Calculated properties

* IrPtZnO6 in P-31c, at 300 K: r²SCAN 50% thermal conductivity accumulation frequency at 100 nm grain size 80 1/cm, 90% thermal conductivity accumulation frequency at 100 nm grain size 255 1/cm
* platinum disulfide in R-3m, at 600 K: r2SCAN+rVV10 50% thermal conductivity accumulation frequency at 100 nm grain size 95 1/cm, 90% thermal conductivity accumulation frequency at 100 nm grain size 151 1/cm